Computed values

We ran PBEsol on a Pb_Sn center (site 2 of 2) in RbSn2P3O12 in R-3 (1 of 4 replaced) and found that its computed widest gap near the Fermi level is 2.502 eV and its computed gap between filled and empty levels is 2.502 eV. When RuSi2 in Fm-3m is calculated with BLYP, the density of states within about 0.4 eV of the Fermi level is 0.639 states/eV per atom.